Computed values

We ran r2SCAN+rVV10 on a polar o-phase (Pca21) HfO₂ (101) film with 8 layers of metal ions and vacuum on both sides (polar axis [001], adsorbed species: OH⁻ (positive face) and H⁺ (negative face), 2 each per 36 Å²) (remark: not checked against measurements) and found that its effective coordination number in cation layer 7 (counted from the polarization's positive face) is 6.3 and its effective coordination number in cation layer 8 (counted from the polarization's positive face) is 5.2.
When a free-standing (011) film of 8 cation layers cut from polar orthorhombic (Pca21) Hf0.5Zr0.5O2 (polar axis c, Hf and Zr in alternate planes, with 3 NH3 taken up on each face per 37 Å² cell) is calculated with r2SCAN+rVV10 (remark: not checked against measurements), the effective coordination number in cation layer 7 (counted from the polarization's positive face) is 6.6 and the effective coordination number in cation layer 8 (counted from the polarization's positive face) is 6.7.
We ran r2SCAN+rVV10 on a polar o-phase (Pca21) ZrO₂ (101) film with 8 layers of metal ions and vacuum on both sides (polar axis c, with 1 × (3 O replaced by 2 N) on each face per 37 Å² cell, faces named by its polarization as cut) (remark: not checked against measurements; the film left that phase as it relaxed, and what it became depends on the search) and found that its effective coordination number in cation layer 7 (counted from the polarization's positive face) is 6.2 and its effective coordination number in cation layer 8 (counted from the polarization's positive face) is 4.8.